At the DFT-PBEsol level, ordered AlSb₀.₅As₀.₂₅P₀.₂₅ [P-42m] (remark: doubtful: it includes the strain energy of another functional's geometry) shows a mixing energy relative to Al₄Sb₃P and Al₄As₃P in the P-43m structure of 19.18 meV atom⁻¹.